DFT results

α-silicon nitride in P31c, Bᵢ defect by DD-RSH-CAM => d_NN(B–N) at q = +3 1.51 Å, d_NN(B–N) at q = +2 1.61 Å, d_NN(B–N) at q = -1 1.47 Å, d_NN(B–N) at q = -3 1.57 Å, d_NN(B–Si) at q = -5 1.90 Å